Computed values

Task: estimate the r²SCAN result for Li2FeS2 (space group P21/m).
Answer: magnetic moment 0.00 μB per atom

Q: What does r²SCAN0 give for RbNaZrF₆ (space group C2/m, #12)?
A: The magnetic moment is 0.00 μB per atom.

Task: estimate the r²SCAN+rVV10 result for KBeSb (space group P6₃/mmc, #194).
Answer: magnetic moment 0.00 μB per atom

Q: What does r²SCAN+D4 give for (S4)(PF6)2 (space group P-1)?
A: The magnetic moment is 0.00 μB per atom.

Q: What does r²SCAN give for Ca2AlSbO6 (space group R3)?
A: The magnetic moment is 0.00 μB per atom.

Task: estimate the r²SCAN result for NaAgOs₂O₆ (space group C2/c, #15).
Answer: magnetic moment 0.00 μB per atom

Task: estimate the r²SCAN+U result for Cs₇V₂I₇Br₄ (space group C2/m, #12).
Answer: magnetic moment 0.00 μB per atom

Task: estimate the r²SCAN+U result for Ca₄Co₃O₉ (space group P1, #1) (remark: the magnetic order is undecided).
Answer: magnetic moment 0.00 μB per atom

Task: estimate the r²SCAN result for Li₂GaGe (space group P6₃/mmc, #194).
Answer: magnetic moment 0.00 μB per atom

Task: estimate the r²SCAN result for Ti₂Mn₃Ge₃O (space group P6₃/mcm, #193).
Answer: magnetic moment 1.17 μB per atom

Q: What does r²SCAN give for Ni₃IrH (space group Pm3̄m, #221)?
A: The magnetic moment is 0.36 μB per atom.

Q: What does PBEsol give for CsCl-type TmAu (space group Pm3̄m, #221) (remark: 4f moments left out)?
A: The magnetic moment is 0.00 μB per atom.

Task: estimate the PBE result for LaZn₂Al₂ (space group I4/mmm, #139).
Answer: magnetic moment 0.00 μB per atom

Q: What does r²SCAN give for Sc₂CO (space group I4₁/amd, #141)?
A: The magnetic moment is 0.00 μB per atom.

Task: estimate the r²SCAN result for Ca₂Zn₂TiN₄ (space group C2/m, #12).
Answer: magnetic moment 0.00 μB per atom

Q: What does r²SCAN give for Li₂LaAs₂ (space group P3̄m1, #164)?
A: The magnetic moment is 0.00 μB per atom.